Computed values

Calculations on an orthorhombic Zr₂TiN(001) slab (Immm, #71) with DFT (PBEsol) yield a surface energy per unit area of 1.90 J/m2.

With r2SCAN+rVV10, we obtain for the (20-1) surface of Ag2InGaTe2Se2 (C2) a surface energy per unit area of 0.42 J/m2.